## Ca2ZnGa4Al3 (P-4m2), Cd on the Zn site (CdZn), 1/4 substitution
HSE06 hybrid DFT results
density of states within about 0.4 eV of the Fermi level: 0.177 states/eV per atom

## ScHfSb (P4/nmm), Mg on the Sc site (MgSc), 1/8 substitution
DFT (PBEsol) results
density of states within about 0.4 eV of the Fermi level: 0.736 states/eV per atom